DFT results

Task: estimate the r²SCAN result for HfZrAg2Ga2(10-12) surface (P-6m2, no. 187).
Answer: r2SCAN molecular adsorption energy of NH3 -1.39 eV

Task: estimate the r²SCAN result for V2FeB2(201) surface (P4/mbm, no. 127).
Answer: r2SCAN molecular adsorption energy of NH3 -1.17 eV

Task: estimate the r²SCAN result for Au2AsP2(110) surface (C2/m, no. 12).
Answer: r2SCAN molecular adsorption energy of NH3 -1.31 eV

Task: estimate the r²SCAN result for Sc2TiN3(001) surface (I4/mmm, no. 139).
Answer: r2SCAN molecular adsorption energy of NH3 -0.56 eV

Task: estimate the r²SCAN result for Mn3Ga4(11-2) surface (C2/m, no. 12).
Answer: r2SCAN molecular adsorption energy of NH3 -0.98 eV

Q: What does r²SCAN give for the (100) surface of rock-salt LaP (Fm-3m)?
A: The r2SCAN molecular adsorption energy of NH3 is -0.68 eV.

Task: estimate the r²SCAN result for ordered ScSe0.8S0.2(10-110) surface (R-3m, no. 166).
Answer: r2SCAN molecular adsorption energy of NH3 -0.98 eV

Task: estimate the r²SCAN result for CsCl-type ZrZn(100) surface.
Answer: r2SCAN molecular adsorption energy of NH3 -1.25 eV

Task: estimate the r²SCAN result for Ti2NbAl(110) surface (Cmcm, no. 63).
Answer: r2SCAN molecular adsorption energy of NH3 -1.28 eV

Q: What does r²SCAN give for La3AsS3(100) surface (P213, no. 198)?
A: The r2SCAN molecular adsorption energy of NH3 is -0.89 eV.

Q: What does r²SCAN give for Sc4As3Te(010) surface (Cmmm, no. 65)?
A: The r2SCAN molecular adsorption energy of NH3 is -1.12 eV.

Task: estimate the r²SCAN result for Re3Fe(112) surface (I4/mmm, no. 139).
Answer: r2SCAN molecular adsorption energy of NH3 -1.10 eV

Task: estimate the r²SCAN result for Heusler Ni2NbGa(110) surface.
Answer: r2SCAN molecular adsorption energy of NH3 -1.35 eV

Q: What does r²SCAN give for La3Ni3Si7(115) surface (Amm2, no. 38)?
A: The r2SCAN molecular adsorption energy of NH3 is -0.86 eV.

Q: What does r²SCAN give for Ba2AlGe2(010) surface (Ibam, no. 72)?
A: The r2SCAN molecular adsorption energy of NH3 is -0.58 eV.

Task: estimate the r²SCAN result for the (010) surface of Ca2Ga2O5 (Ima2).
Answer: r2SCAN molecular adsorption energy of NH3 -1.48 eV

Q: What does r²SCAN give for Hf4BN2(130) surface (Cmcm, no. 63)?
A: The r2SCAN molecular adsorption energy of NH3 is -1.11 eV.

Task: estimate the r²SCAN result for ScCoSi(201) surface (Pnma, no. 62).
Answer: r2SCAN molecular adsorption energy of NH3 -1.17 eV

Task: estimate the r²SCAN result for the (0001) surface of HfNi6Si4 (R-3m).
Answer: r2SCAN molecular adsorption energy of NH3 -0.43 eV

Task: estimate the r²SCAN result for HoNiGe3(131) surface (Cmmm, no. 65).
Answer: r2SCAN molecular adsorption energy of NH3 -1.08 eV

Task: estimate the r²SCAN result for AsTe(100) surface (Fm-3m, no. 225).
Answer: r2SCAN molecular adsorption energy of NH3 -0.17 eV

Task: estimate the r²SCAN result for the (111) surface of TmCoC2 (Amm2).
Answer: r2SCAN molecular adsorption energy of NH3 -0.99 eV

Task: estimate the r²SCAN result for Fe2CoAl4(001) surface (C2/m, no. 12).
Answer: r2SCAN molecular adsorption energy of NH3 -1.12 eV

Q: What does r²SCAN give for EuSbO4(100) surface (P21/c, no. 14)?
A: The r2SCAN molecular adsorption energy of NH3 is -0.92 eV.